Computed values

We ran rev-vdW-DF2 on AlC (P63/mmc) (remark: without LO-TO splitting) and found that its top zone-centre optical mode is 655 cm-1.
When Al3PAs2 (P3m1) is calculated with r2SCAN+rVV10 (remark: without LO-TO splitting), the top zone-centre optical mode is 437 cm-1.
We ran GGA-PBEsol on InGa2As2Sb (Imm2) (remark: without LO-TO splitting) and found that its top zone-centre optical mode is 255 cm-1.
We ran GGA-PBE on NbW (Cmmm) (+1.5% uniaxial strain along [010]) (remark: without LO-TO splitting) and found that its top zone-centre optical mode is 225 cm-1.